Simulation summary

formula  space group  method  result
Sb2Te2S  R-3m, No. 166  r2SCAN+rVV10  exfoliation energy (E_exf) 19.4 meV Å⁻²; E_exf per atom 58 meV atom⁻¹; monolayer E_vac − E_VBM 5.13 eV
antimony oxysulfide  Cmc2_1, No. 36  r2SCAN+rVV10  exfoliation energy (E_exf) 27.9 meV Å⁻²; E_exf per atom 75 meV atom⁻¹; exfoliation energy without layer relaxation 34.6 meV Å⁻²
Ba2Rh2GeSi  P4mm, No. 99  r2SCAN+rVV10  exfoliation energy (E_exf) 40.3 meV Å⁻²; E_exf per atom 115 meV atom⁻¹; monolayer DOS at EF 0.68 per eV per atom; vacuum level shift ΔE_vac across the layer 0.08 eV; layer thickness d (between outermost atomic centres) 5.66 Å
Ba2PdGa  R3m, No. 160  r2SCAN+rVV10  exfoliation energy (E_exf) 31.8 meV Å⁻²; E_exf per atom 140 meV atom⁻¹; monolayer DOS at EF 0.81 per eV per atom; single-layer work function Φ 2.64 eV; M_tot (monolayer) 0.40 μB per formula unit
TiV3Te8  R-3m  r2SCAN+rVV10  exfoliation energy (E_exf) 20.9 meV Å⁻²; E_exf per atom 81 meV atom⁻¹; exfoliation energy E_exf referenced to a more stable stacking sequence 22.0 meV Å⁻²; monolayer DOS at EF 0.31 per eV per atom; single-layer work function Φ 5.07 eV
AgSb2F12  P-1  r2SCAN+rVV10  exfoliation energy (E_exf) 17.0 meV Å⁻²; E_exf per atom 28 meV atom⁻¹; monolayer E_vac − E_VBM 10.33 eV
ScHf3Se8  C2/m, No. 12  r2SCAN+rVV10  exfoliation energy (E_exf) 18.2 meV Å⁻²; E_exf per atom 74 meV atom⁻¹; exfoliation energy E_exf referenced to a more stable stacking sequence 21.0 meV Å⁻²; monolayer DOS at EF 0.22 per eV per atom; single-layer work function Φ 6.49 eV
NbSe2  R-3m  r2SCAN+rVV10  exfoliation energy (E_exf) 22.5 meV Å⁻²; E_exf per atom 79 meV atom⁻¹; exfoliation energy E_exf referenced to a more stable stacking sequence 25.0 meV Å⁻²; monolayer DOS at EF 0.47 per eV per atom; single-layer work function Φ 5.10 eV
lithium guanidinate  P2_1/c, No. 14  r2SCAN+rVV10  exfoliation energy (E_exf) 28.1 meV Å⁻²; E_exf per atom 31 meV atom⁻¹; monolayer E_vac − E_VBM 4.37 eV; monolayer electron affinity 0.59 eV
Ag3PuBr8  R-3m, No. 166  r2SCAN+rVV10  exfoliation energy (E_exf) 13.4 meV Å⁻²; E_exf per atom 62 meV atom⁻¹; monolayer DOS at EF 0.52 per eV per atom; single-layer work function Φ 6.60 eV
BaSr3Pd  Cmmm, No. 65  r2SCAN+rVV10  exfoliation energy (E_exf) 59.9 meV Å⁻²; E_exf per atom 447 meV atom⁻¹; monolayer DOS at EF 0.42 per eV per atom; single-layer work function Φ 2.45 eV; layer thickness d (between outermost atomic centres) 6.16 Å
GeO  Pbcm  r2SCAN+rVV10  exfoliation energy (E_exf) 23.0 meV Å⁻²; E_exf per atom 63 meV atom⁻¹; monolayer E_vac − E_VBM 6.00 eV; monolayer electron affinity 2.60 eV
tin monotelluride  Cmcm, No. 63  r2SCAN+rVV10  exfoliation energy (E_exf) 27.6 meV Å⁻²; E_exf per atom 140 meV atom⁻¹; monolayer E_vac − E_VBM 4.15 eV; monolayer electron affinity 3.32 eV
ThS2Br2  P-1, No. 2  r2SCAN+rVV10  exfoliation energy (E_exf) 11.9 meV Å⁻²; E_exf per atom 56 meV atom⁻¹; monolayer E_vac − E_VBM 6.44 eV
lead monoxide  Cmcm, No. 63  r2SCAN+rVV10  exfoliation energy (E_exf) 18.5 meV Å⁻²; E_exf per atom 56 meV atom⁻¹; exfoliation energy E_exf referenced to a more stable stacking sequence 22.9 meV Å⁻²
CrSeS  P-3m1, No. 164  r2SCAN+rVV10  exfoliation energy (E_exf) 20.8 meV Å⁻²; E_exf per atom 62 meV atom⁻¹; exfoliation energy E_exf referenced to a more stable stacking sequence 21.6 meV Å⁻²; vacuum level shift ΔE_vac across the layer 0.69 eV